First-principles data

Crystal, Symmetry, Case, experiment, Theory, Remark, Result
monoclinic ordered Mg₀.₅Cd₀.₂₅Zn₀.₂₅O, Pm, -0.8% uniaxial deformation along [100], -, PBEsol, -, longest Mg–neighbour distance in the first coordination sphere 2.023 Å; average transverse strain 0.278 %
monoclinic Ta₅Sb, P2/m, -, -, PBEsol, without LO-TO splitting, maximum zone-center phonon frequency (no LO-TO splitting) 209 1/cm
IrAg, Pm-3m, -, -, HSE06, without LO-TO splitting, maximum zone-center phonon frequency (no LO-TO splitting) 209 1/cm
hexagonal CaAgAs, P6̄2m, -, -, N12-SX, -, energy relative to the P63mc phase -51.12 meV atom⁻¹
FeRh2Al3, P4/mmm, -, -, MACE-MPA-0 (machine-learned potential), -, bulk modulus K 193 GPa
rhombohedral Bi₂Se₂S, R3m, -, -, r2SCAN+rVV10, -, volume 28 Å³ per atom
rhombohedral Sc₄PtCo₂Ga, R3̄m, -, -, TM, -, total magnetic moment per atom 0.2 μ_B/atom
monoclinic Pb₂SnHgS₄, P2/m, -, -, r²SCAN, -, volume 25 Å³ per atom
tetragonal Ga₂S₃, I4₁md, "under uniaxial strain of +2% in the [001] direction, other dimensions fixed", unstrained Ga2S3 (Cc): band gap = 2.8 eV, PBEsol, -, calculated minimum direct band gap 2.363 eV
monoclinic InSe, C2/m, -, "InSe (ε and β): band gap = 1.25 eV (298 K, direct, approximate)", evGW0@r2SCAN, -, calculated bandgap 1.8 eV
Co10CuPd, Cm, -, -, r²SCAN, doubtful: it includes the strain energy of another functional's geometry, enthalpy of formation 0.1 eV atom⁻¹
Ba2SrY3Ag3Sn3, Imm2, -, -, SevenNet-l3i5 (machine-learned potential), -, volume 30 Å³ per atom
monoclinic PdNb₂S₆, C2/m, +2% uniaxial deformation along [010], -, r2SCAN+D3(BJ), -, calculated bandgap 0.0 eV
hexagonal Hf₄AuGeC₂, P6̄m2, +1.5% equibiaxial strain in (0001), -, HSE06, -, volume 16 Å³ per atom
orthorhombic Nb₄Cu₃Rh, Pmmm, constrained to the Nb₄Ir₃Rh lattice, -, HSE06, -, mean density of states in a window of roughly ±0.2 eV centred on EF 0.750 states/eV per atom
Pt6GeSi2, Fmmm, -, -, PBEsol, -, enthalpy of formation -0.6 eV atom⁻¹
cubic C₄H₆AuF₆N₂P, Pa3̄, +1% uniaxial deformation along [110], -, rVV10, -, volumetric mass density 3.062 g/cm^3; mean NN distance 1.346 Å; d_min(P–first shell) 1.648 Å; longest P–neighbour distance in the first coordination sphere 1.648 Å; average transverse strain -0.268 %
cubic Na₃TeF, Pm3̄m, +1.5% equibiaxial strain in (001), -, WC, -, electron effective mass m* 0.23 m_0
rhombohedral La₂SiBr₂, R3̄m, -, -, optB88-vdW, -, enthalpy of formation -1.7 eV atom⁻¹
rhombohedral Ca₂Ni₃As, R3̄m, "+1.2% shear, axes [0001] and [112̄0]", -, r²SCAN, -, mean NN distance 2.672 Å; d_min(As–first shell) 2.519 Å; longest As–neighbour distance in the first coordination sphere 2.544 Å
cubic MgZrIrIn, F4̄3m, -, -, LDA, -, hole effective mass mh* harmonically averaged over directions 0.551 m_0; G_Hill 57.31 GPa; E_Hill 153.2 GPa; second-order elastic constant C11 186.1 GPa; second-order elastic constant C12 140.8 GPa
tetragonal PbZnO₂, P4mm, -, -, LDA, -, volume 17 Å³ per atom
tetragonal VNi, P4/mmm, -0.5% uniaxial deformation along [001], -, r²SCAN, -, volume 12 Å³ per atom
WNi2Si3, Pmc21, +0.75% biaxial strain in the (100) plane, -, r²SCAN, -, longest W–neighbour distance in the first coordination sphere 2.881 Å; strain along the (100) plane normal -0.651 %